Calculated properties

DFT (r2SCAN) gives Hf2MnAl (P4/mmm, tetragonal) an elastic tensor component C11 of 251 GPa, an elastic tensor component C12 of 84.5 GPa, an elastic tensor component C13 of 110 GPa, an elastic tensor component C33 of 194 GPa, an elastic tensor component C44 of 85.5 GPa and an elastic tensor component C66 of 93.0 GPa. r2SCAN+rVV10 predicts that C16H17ClO2Sn (Cc) has an elastic tensor component C44 of 7.1 GPa, an elastic tensor component C55 of 6.3 GPa, an elastic tensor component C66 of 3.8 GPa, an elastic tensor component C15 of -1.9 GPa, an elastic tensor component C25 of -2.0 GPa and an elastic tensor component C35 of -1.5 GPa. DFT (r2SCAN) gives Sc2Mn3Ir (C2/m, monoclinic) an elastic tensor component C46 of 15.0 GPa. DFT (r2SCAN) gives ordered YMg0.5Zn0.5 (P4/mmm, tetragonal) an elastic tensor component C11 of 78.8 GPa, an elastic tensor component C12 of 35.3 GPa, an elastic tensor component C13 of 44.0 GPa, an elastic tensor component C33 of 57.0 GPa, an elastic tensor component C44 of 49.8 GPa and an elastic tensor component C66 of 35.3 GPa. DFT (r2SCAN) gives Zr2VPd4As4 (Pm, monoclinic) an elastic tensor component C46 of -0.4 GPa. r2SCAN+U gives SrBiMn2O6 (Cm, monoclinic) an elastic tensor component C46 of 0.6 GPa. DFT (r2SCAN) gives La2Ti3O9 (C2/m, monoclinic) an elastic tensor component C11 of 339 GPa, an elastic tensor component C12 of 119 GPa, an elastic tensor component C13 of 148 GPa, an elastic tensor component C22 of 335 GPa, an elastic tensor component C23 of 141 GPa and an elastic tensor component C33 of 321 GPa. DFT (r2SCAN) predicts that Ba2CaIn3Sn4 (P-4m2, tetragonal) (remark: elastically unstable) has an elastic tensor component C11 of 45.5 GPa, an elastic tensor component C12 of 31.6 GPa, an elastic tensor component C13 of 32.0 GPa, an elastic tensor component C33 of 52.2 GPa, an elastic tensor component C44 of -0.7 GPa and an elastic tensor component C66 of 15.0 GPa. DFT (r2SCAN) gives Ba2IrPdIn4 (Amm2, orthorhombic) an elastic tensor component C11 of 87.0 GPa, an elastic tensor component C12 of 57.7 GPa, an elastic tensor component C13 of 28.7 GPa, an elastic tensor component C22 of 100 GPa, an elastic tensor component C23 of 33.4 GPa and an elastic tensor component C33 of 47.0 GPa. DFT (r2SCAN) gives NaBS2O8 (P2/c, monoclinic) an elastic tensor component C44 of 18.6 GPa, an elastic tensor component C55 of 22.8 GPa, an elastic tensor component C66 of 13.6 GPa, an elastic tensor component C15 of -3.6 GPa, an elastic tensor component C25 of 5.6 GPa and an elastic tensor component C35 of -27.3 GPa. DFT (r2SCAN) gives Ti2InSn (P4/mmm, tetragonal) an elastic tensor component C11 of 142 GPa, an elastic tensor component C12 of 80.8 GPa, an elastic tensor component C13 of 59.6 GPa, an elastic tensor component C33 of 147 GPa, an elastic tensor component C44 of 72.2 GPa and an elastic tensor component C66 of 74.7 GPa. DFT (r2SCAN) gives TiVW (Imma, orthorhombic) an elastic tensor component C44 of 59.0 GPa, an elastic tensor component C55 of 46.1 GPa and an elastic tensor component C66 of 45.6 GPa. DFT (r2SCAN) predicts that HfTa3N6 (P21/m) has an elastic tensor component C44 of 159 GPa, an elastic tensor component C55 of 148 GPa, an elastic tensor component C66 of 108 GPa, an elastic tensor component C15 of 24.0 GPa, an elastic tensor component C25 of -9.2 GPa and an elastic tensor component C35 of 7.7 GPa. DFT (r2SCAN) predicts that Sr2Ir2In (C2/c, monoclinic) has an elastic tensor component C11 of 120 GPa, an elastic tensor component C12 of 45.7 GPa, an elastic tensor component C13 of 67.5 GPa, an elastic tensor component C22 of 94.8 GPa, an elastic tensor component C23 of 46.9 GPa and an elastic tensor component C33 of 124 GPa. r2SCAN+rVV10 gives (H3O)2ZrF6 (C2/c, monoclinic) an elastic tensor component C44 of 18.0 GPa, an elastic tensor component C55 of 33.5 GPa, an elastic tensor component C66 of 19.0 GPa, an elastic tensor component C15 of 20.0 GPa, an elastic tensor component C25 of 11.9 GPa and an elastic tensor component C35 of -10.9 GPa. DFT (r2SCAN) gives μ-W6Fe7 an elastic tensor component C11 of 369 GPa, an elastic tensor component C12 of 171 GPa, an elastic tensor component C13 of 114 GPa, an elastic tensor component C33 of 434 GPa, an elastic tensor component C44 of 105 GPa and an elastic tensor component C14 of 5.9 GPa. DFT (r2SCAN) predicts that TiCoCu (Cmcm, orthorhombic) has an elastic tensor component C44 of 38.1 GPa, an elastic tensor component C55 of 97.2 GPa and an elastic tensor component C66 of 103 GPa. r2SCAN+rVV10 gives Y6BiAs3Se2 (C2/m) an elastic tensor component C46 of -9.0 GPa. DFT (r2SCAN) predicts that CaCu4In (F-43m, cubic) has an elastic tensor component C11 of 139 GPa, an elastic tensor component C12 of 76.7 GPa and an elastic tensor component C44 of 50.5 GPa. DFT (r2SCAN) predicts that CoIr6Pt (C2/m) has an elastic tensor component C46 of 8.7 GPa. DFT (r2SCAN) gives V2Pd9Pt (P4/mmm, tetragonal) an elastic tensor component C11 of 245 GPa, an elastic tensor component C12 of 171 GPa, an elastic tensor component C13 of 161 GPa, an elastic tensor component C33 of 245 GPa, an elastic tensor component C44 of 101 GPa and an elastic tensor component C66 of 119 GPa. r2SCAN+rVV10 predicts that SeO2 (selenium(IV) oxide) (Cc, monoclinic) (remark: elastically unstable) has an elastic tensor component C44 of 11.0 GPa, an elastic tensor component C55 of 22.8 GPa, an elastic tensor component C66 of -1.7 GPa, an elastic tensor component C15 of 13.5 GPa, an elastic tensor component C25 of -9.0 GPa and an elastic tensor component C35 of 2.0 GPa. r2SCAN+rVV10 gives Y4Sb3Te (Pmmm, orthorhombic) an elastic tensor component C11 of 119 GPa, an elastic tensor component C12 of 18.0 GPa, an elastic tensor component C13 of 62.6 GPa, an elastic tensor component C22 of 166 GPa, an elastic tensor component C23 of 17.9 GPa and an elastic tensor component C33 of 118 GPa. DFT (r2SCAN) gives AgBiOS (P4/nmm, tetragonal) an elastic tensor component C11 of 151 GPa, an elastic tensor component C12 of 79.2 GPa, an elastic tensor component C13 of 56.8 GPa, an elastic tensor component C33 of 109 GPa, an elastic tensor component C44 of 22.5 GPa and an elastic tensor component C66 of 58.0 GPa.